Calculated properties

crystal; symmetry; case; method; remark; result
CaGeN; P4/nmm, #129; +3% axial strain in the [001] direction; WC; -; lowest zone-center optical phonon frequency (negative if imaginary) 119.7 cm-1
HfSeH₂; R3m, #160; -; PBEsol; doubtful: the gap is so narrow that the bands may be inverted; effective mass of electrons 0.29 m_0
Au2NiIn; I-4m2; -; r2SCAN+rVV10; -; calculated E_gap 0.0 eV
Ti₄NbMo₃C₄; R3m, #160; -; PBEsol; -; volume 13 A^3/atom
Zn₃HgTe₄; R3m, #160; -; r2SCAN+rVV10; doubtful: it includes the strain energy of another functional's geometry; formation energy from the elements -0.4 eV atom⁻¹
Hg₂MoWO₈; C2, #5; -; optB86b-vdW+U; -; hole effective mass (harmonic mean over directions) 3.394 m_0
Y2LuAlS6; R3; -; r2SCAN+D3(BJ); -; formation energy from the elements -2.1 eV atom⁻¹
CsNaCdSe₂; I4̄m2, #119; -; r2SCAN-L; -; hole effective mass (harmonic mean over directions) 0.679 m_0
TaNbP₂; Pmm2, #25; (010)-plane biaxial strain: -0.75%; PET-OMat-S (machine-learned potential); -; volume 16 A^3/atom
Sc2InGa2N5; C2/m; -; HISS; -; effective mass of electrons 0.55 m_0
In₄GaAs₄Sb; R3m, #160; -; PET-OMat-S (machine-learned potential); without LO-TO splitting; top zone-centre optical mode 230 cm-1
Al₃P₂As; P3m1, #156; -; LDA; -; effective mass of electrons 0.31 m_0
Sc₃ZnO; Pm3̄m, #221; -; LDA; without LO-TO splitting; top zone-centre optical mode 549 cm-1
HgCd₅S₃Se₃; P3m1, #156; -; SCAN+rVV10; -; volume 27 A^3/atom
Al₆NP₂As₃; P3m1, #156; -; PBEsol; -; "second-order elastic constant C44 33.37 GPa; Poisson's ratio (Voigt–Reuss–Hill average) 0.369; Vickers hardness predicted by an empirical model 3.647 GPa; longitudinal wave velocity of the polycrystalline aggregate 6.011 km s⁻¹; polycrystalline shear wave velocity 2.734 km s⁻¹; Debye temperature from elastic constants 339.1 K"
Hf₂ZnC; P6₃/mmc, #194; -; PBEsol; -; formation energy from the elements -0.6 eV atom⁻¹